a-InGaZnO4 (low density, 5.24 g/cc), O atom (neighbours Ga at 1.82 Å (which has 3 O), Ga at 1.94 Å (5 O), In at 2.08 Å (6 O); 2.68 Å from the defect) at interstitial H (charge -1; as H on metal; nearest metals Ga at 1.6 Å, Zn at 1.7 Å, In at 3.3 Å, Ga at 3.4 Å and In at 3.4 Å); LAK on r2SCAN geometries (remark: such values missed their lab check; a learned potential made the glass; usually not the lowest form at this charge); ¹⁷O quadrupole coupling constant (C_Q) 3.71 MHz; η (EFG) 0.78